We ran DFT-PBEsol on SnPtS2Te2 [P2/m] (+0.75% biaxial strain in the (001) plane) and found that its b-axis length is 3.932 Å, its unit-cell parameter c is 6.599 Å, its crystallographic density Dx is 7.200 g/cm^3, its average nearest-neighbor distance is 2.534 Å, its minimum first-shell distance around S is 2.391 Å and its maximum first-shell S–neighbour separation r_max is 2.660 Å.
We ran PBE+U on Ga3Ru6EuGe [#187] and found that its net spin moment is 0.55 μB/atom.
When Cs2TeBrF6 [#225] is calculated with MS2, the density of states within about 0.2 eV of the Fermi energy is 0.405 states/eV per atom.
When ordered In0.25Ga0.75Te [#156] (with the lattice vectors of InGa3Se4) is calculated with PET-OMat-S+D3(BJ) (machine-learned potential), the second-order elastic constant C44 is 17.71 GPa and the Hill-averaged Poisson ratio is 0.338.